compound, space group, method, static ε_r, expt.
Sc2Se2Te, Immm, r2SCAN and r2SCAN+rVV10, 21, -
LaMgAl11O19, P63mc, r2SCAN, 12, "LaMgAl11O19 (P63/mmc): static permittivity 14 (ceramic, at 7 GHz)"
Ca2P2S6, P2_1/c, r2SCAN, 10, -
Cs2PdCl4, P4/mmm, r2SCAN and r2SCAN+rVV10, 4, -
monoclinic lanthanum oxyorthosilicate, -, r2SCAN, 15, -
GeTaF7, P21, r2SCAN and r2SCAN+rVV10, 13, -
Cu3VSe4, P-43m, r2SCAN, 8, -
vanadium monotelluride (VTe), P4/nmm, r2SCAN+U+rVV10 and PBEsol+U, 15, -
ClHoO3Se, Pnma, r2SCAN, 8, -
Mn2O8SnSr2, C2/m, r2SCAN+U and HSE06, 12, -
LiSO3F, C2/m, r2SCAN and r2SCAN+rVV10, 4, -
Ba3F2N2Sr, Cm, r2SCAN, 46, -
9R-barium manganite, -, r2SCAN+U and HSE06, 20, -
La2NiPtO6, C2/m, r2SCAN+U and HSE06, 20, -
effenbergerite (Han blue), -, r2SCAN and HSE06, 6, -
AsGaGeSe, P3m1, r2SCAN and r2SCAN+rVV10, 11, -